First-principles data

1. Sr2Pt2Ge (Fdd2): r2SCAN E_form -0.94 eV per atom
2. NaCuPaSe3 (Cmcm): r2SCAN E_form -1.29 eV per atom
3. ZnP3 (Pmmn): r2SCAN E_form -0.18 eV per atom
4. ZrCoIn (P-62m): r2SCAN E_form -0.30 eV per atom
5. Na2Mo2O7 (sodium dimolybdate) (Cmce): r2SCAN E_form -2.21 eV per atom; vs observed: formation enthalpy -2245.1 kJ/mol (298 K)
6. TlHgI (P4/nmm): r²SCAN+rVV10 E_form -0.45 eV per atom
7. Sc6PtGa2 (Immm): r2SCAN E_form -0.66 eV per atom
8. Eu2Rh3Ga9 (Cmcm): r2SCAN E_form -0.68 eV per atom
9. C14H11NO4S (P-1): r²SCAN+rVV10 E_form -0.18 eV per atom
10. HfPt2Ag (P4/mmm): r2SCAN E_form -0.82 eV per atom
11. Hf2Ni3Au (P4mm): r2SCAN E_form -0.47 eV per atom
12. Mn2VAl (P4/mmm): r2SCAN E_form -0.34 eV per atom
13. Sc2Rh5CuSi2 (P4/mbm): r2SCAN E_form -0.89 eV per atom
14. PrPS4 (I41/acd): r2SCAN E_form -1.26 eV per atom
15. C9H11AlO2S (P-1): r²SCAN+rVV10 E_form -0.30 eV per atom
16. Ca2Zn2Al3 (C2/m): r2SCAN E_form -0.27 eV per atom
17. Sr2PdZn2 (Amm2): r2SCAN E_form -0.38 eV per atom
18. Sc2NiIr (P4/mmm): r2SCAN E_form -0.80 eV per atom
19. WMnPt6 (P4/mmm): r2SCAN E_form -0.40 eV per atom
20. Ca2Ag4Al3 (Cmce): r2SCAN E_form -0.26 eV per atom
21. Eu(OH)2Cl (P21/m): r2SCAN E_form -2.01 eV per atom
22. MgAg3Al3 (R-3): r2SCAN E_form -0.05 eV per atom
23. Sr2NiPd3As4 (P-4m2): r2SCAN E_form -0.77 eV per atom
24. C10H22Cl4N2Pd (P21/c): r²SCAN+rVV10 E_form -0.32 eV per atom